r2SCAN gives As2PdSr in Cmcm (remark: metallic, and in good metals electrons carry most of the heat) a B/G of 2.87, a vl of 4.17 km s⁻¹, a vt of 2.03 km s⁻¹, an average sound velocity of 2.28 km s⁻¹, a TD of 242 K and a minimum lattice thermal conductivity κ_min of 0.58 W m⁻¹ K⁻¹.